PET-MAD-S 1.6 (machine-learned potential) predicts that WTiTe8 in P422, #89 has a formation energy of -0.23 eV per atom.

DFT (LDA) gives Nb4C3N2 in C2/m, #12 (remark: doubtful: it includes the strain energy of another functional's geometry) a formation energy of -0.58 eV per atom.

DFT-PBE predicts that Sn4S5TeSe2 in Cm, #8 has a formation energy of -0.32 eV per atom.

DFT (LDA) gives a nanosheet of GST124 in R3m, #160 (number of layers: 1) a formation energy of -0.05 eV per atom.

PET-OMat-S (machine-learned potential) gives Ru2NbTi in P4/mmm, #123 a formation energy of -0.46 eV per atom.

PET-OMAD-S (machine-learned potential) predicts that B4AlSb3As2 in Imm2, #44 has a formation energy of 0.23 eV per atom.

DFT (LDA) predicts that baddeleyite-type TaNO has a formation energy of -2.34 eV per atom.

PET-OMAD-S (machine-learned potential) predicts that Ga2ZrHf3 in Fmm2, #42 has a formation energy of -0.46 eV per atom.

r2SCAN+D3(BJ) gives a nanosheet of GaInS2 in P63mc, #186 (number of layers: 1) a formation energy of -0.71 eV per atom.

DFT-r2SCAN predicts that orthorhombic NiGe in Pnma has a formation energy of -0.26 eV per atom.

SCAN gives WMo6C7 in P-6m2 (remark: doubtful: it includes the strain energy of another functional's geometry) a formation energy of -0.15 eV per atom.

PBE+SOC gives GaSc2SbSeTe5 in Pm (remark: doubtful: it includes the strain energy of another functional's geometry) a formation energy of -0.72 eV per atom.

DFT (LDA) gives NiCu4 in C2/m a formation energy of 0.00 eV per atom.

DFT-PBE predicts that Nb3CN2 in P-6m2, #187 has a formation energy of -0.86 eV per atom.

DFT-PBEsol gives In3Ga2P2As3 in R3m a formation energy of -0.22 eV per atom.

rSCAN predicts that a nanosheet of epsilon-indium monoselenide (number of layers: 1) (remark: doubtful: it includes the strain energy of another functional's geometry) has a formation energy of -0.66 eV per atom.

MACE-MPA-0 (machine-learned potential) predicts that Sr2H3NO6 in P-62m, #189 has a formation energy of -1.73 eV per atom.

DFT-r2SCAN predicts that Al4In4ScY3N12 in P3m1, #156 has a formation energy of -0.95 eV per atom.

DFT-PBEsol predicts that SnSi3O8 in P2, #3 has a formation energy of -2.44 eV per atom.

PET-OMat-S (machine-learned potential) predicts that AlGaInP3 in Cm, #8 has a formation energy of -0.42 eV per atom.

SCAN gives NaH4AsO5 in P21/m, #11 (remark: doubtful: it includes the strain energy of another functional's geometry) a formation energy of -1.36 eV per atom.

rev-vdW-DF2 gives a nanosheet of GeBiSbTe4 in Pm, #6 (number of layers: 1) a formation energy of -0.09 eV per atom.

PW91 predicts that Sn2HfGeO8 in P2/m, #10 (remark: doubtful: it includes the strain energy of another functional's geometry) has a formation energy of -2.09 eV per atom.

DFT-PBE predicts that ScAlGa2O6 in R3 (remark: doubtful: it includes the strain energy of another functional's geometry) has a formation energy of -2.48 eV per atom.